Q: What does r2SCAN give for HfZrCGe (P-6m2)?
A: The lattice parameter a is 3.315 angstrom and the cell length c is 13.61 angstrom.

Q: What does r²SCAN-L give for ZrCoPt2 (I4/mmm)?
A: The density of states N(E) averaged over approximately E_F ± 0.2 eV is 0.484 states/eV per atom, the Fermi-surface average of v_F is 4.014 10⁵ m/s, the spin polarisation near the Fermi level is -23.63 % and the highest spin moment of any atom is 1.645 μ_B.

Task: estimate the BEEF-vdW result for Zr at the Ta position (Zr_{Ta}) in potassium tantalum oxide (Pm-3m) (1 out of 8) (remark: doubtful).
Answer: total magnetic moment per cell 0.323 μ_B and highest spin moment of any atom 0.027 μ_B

Q: What does SCAN give for a neutral B vacancy in Ni2B (Fm-3m) (24-atom cell, B-rich) (remark: doubtful: it includes the strain energy of another functional's geometry)?
A: The ΔE_f is 2.61 eV.

Q: What does AM05 give for a (11-20)-oriented CaAuP surface (P63/mmc) (6.3 Å thick layer) (remark: doubtful: it includes the strain energy of another functional's geometry)?
A: The surface energy γ is 1.09 J m⁻².

Task: estimate the LDA result for a (100)-oriented In5GaP6 surface (C2) (12.3 Å thick layer) (remark: doubtful: it includes the strain energy of another functional's geometry).
Answer: surface energy γ 0.81 J m⁻²

Task: estimate the N12 result for a (001)-oriented Ru3Rh2CoAl6 surface (Immm) (18.8 Å thick layer).
Answer: calculated band gap E_g 0.00 eV

Task: estimate the HSE06 result for Fe at the Mo position (Fe_{Mo}) (site 3 of 3) in TaMo3Se8 (Pm) (1 out of 6) (remark: doubtful: it includes the strain energy of another functional's geometry).
Answer: energy of substitution 2.47 eV

Q: What does N12 give for MnFe2Co2 (C2/m) (remark: doubtful)?
A: The density of states N(E) averaged over approximately E_F ± 0.4 eV is 1.472 states/eV per atom, the spin polarisation near the Fermi level is -19.14 % and the highest spin moment of any atom is 1.434 μ_B.

Task: estimate the r²SCAN+D3(BJ) result for a (11-20)-oriented HfNbWC3 surface (P3m1) (6.3 Å thick layer).
Answer: work function 3.78 eV

Q: What does LDA give for boron substituting for zinc (site 4 of 4) in MgZn4S3Te2 (R3m) (6.25% B)?
A: The calculated electronic gap between occupied and empty levels is 0.000 eV.

Q: What does PET-OMAD-S (machine-learned potential) give for the (100) surface of InGa3Al2N6 (C2) (9.6 Å film)?
A: The surface energy γ is 1.99 J m⁻².

Task: estimate the vdW-DF result for a neutral Ga vacancy (site 3 of 3) in Ga3AlN4 (R3m) (32-atom cell, from the pure elements) (remark: doubtful: it includes the strain energy of another functional's geometry).
Answer: ΔE_f 6.59 eV

Q: What does HSE06 give for neutral antisite Te on the Se sublattice (Te_{Se}) (site 3 of 4) in MgZn2Se2Te (P3m1) (48-atom supercell)?
A: The calculated widest band gap in the vicinity of the Fermi level is 1.411 eV and the calculated electronic gap between occupied and empty levels is 1.411 eV.

Q: What does LDA give for a neutral Sc vacancy in ScIr2NiB (P4/mmm) (30-atom cell) (remark: doubtful: the average over energy may be far from the value at the Fermi level itself, and can even change the other way)?
A: The density of states N(E) averaged over approximately E_F ± 0.4 eV is 0.565 states/eV per atom.

Task: estimate the PBEsol result for InGa4N2As3 (R3m).
Answer: G_H 38.01 GPa, E_VRH 98.61 GPa, C11 125.6 GPa, C12 55.36 GPa, C13 46.87 GPa and C33 187.3 GPa

Task: estimate the HSE03 result for SnZnO2 (Pm).
Answer: calculated smallest valence-to-conduction band gap at the same k-point 2.032 eV

Task: estimate the TASK result for a thin (10-10)-oriented layer of CaSn2 (approximately 12 Å thick, with Ge on the outermost Sn sites) (remark: doubtful).
Answer: work function 4.12 eV

Task: estimate the r2SCAN result for Sc8AlIn3Se4 (R-3m).
Answer: E_form -1.11 eV/atom

Task: estimate the r²SCAN+rVV10 result for Ga at the Sn position (Ga_{Sn}) (site 3 of 3) in SrSn5Te6 (C2/m) (1 out of 15) (remark: doubtful).
Answer: energy of substitution 0.38 eV

Q: What does HSE06 give for a neutral missing Al atom (v_{Al}) (7-fold site) in Sr3Zn2Al7 (C2/m) (36-atom supercell, elemental reference states) (remark: doubtful: it includes the strain energy of another functional's geometry)?
A: The ΔE_f is 1.27 eV.

Task: estimate the HSE06 result for a thin (001)-oriented layer of BaCuSe2 (approximately 9 Å thick, indexed in the unit cell of the ordered structure).
Answer: work function 5.36 eV

Q: What does r2SCAN give for Mn2PtNi9 (Cmmm)?
A: The density of states N(E) averaged over approximately E_F ± 0.4 eV is 0.821 states/eV per atom, the spin polarisation near the Fermi level is -56.70 % and the highest spin moment of any atom is 3.701 μ_B.

Q: What does r2SCAN give for Mg2Sn3GeO6 (Cm)?
A: The average distance from Sn to its 4 nearest neighbors is 2.187 angstrom and the average distance from Ge to its 4 nearest neighbors is 2.054 angstrom.

Q: What does r2SCAN give for Sc at the Pt position (Sc_{Pt}) in Pt2CuAl (P4/mmm) (1 out of 16)?
A: The energy of substitution is 0.42 eV.

Task: estimate the r2SCAN result for YPtAu2 (I-4m2).
Answer: lattice parameter a 4.154 angstrom and cell length c 8.667 angstrom

Task: estimate the PBEsol result for As at the Ge position (As_{Ge}) (site 2 of 3) in YMn6Ge6 (P6/mmm) (x_As = 5.56%).
Answer: density of states N(E) averaged over approximately E_F ± 0.4 eV 0.559 states/eV per atom, spin polarisation near the Fermi level 6.75 %, total magnetic moment per cell 34.03 μ_B and highest spin moment of any atom 2.035 μ_B

Task: estimate the vdW-DF2 result for SrRuZnP (P4/nmm).
Answer: density of states N(E) averaged over approximately E_F ± 0.4 eV 0.436 states/eV per atom

Task: estimate the PBEsol result for a (010)-oriented InBiTe surface (Pnma) (8.9 Å thick layer).
Answer: surface energy γ 0.54 J m⁻²

Task: estimate the HSE06 result for La3P2 (R-3m) (remark: doubtful: it includes the strain energy of another functional's geometry).
Answer: E_form -1.41 eV/atom

Task: estimate the r2SCAN result for HfTa3C4 (I4/mmm).
Answer: lattice parameter a 4.500 angstrom and cell length c 9.000 angstrom

Q: What does TASK give for a (110)-oriented dimagnesium carbide surface (Fm-3m) (11.5 Å thick layer)?
A: The VBM depth below vacuum is 3.73 eV.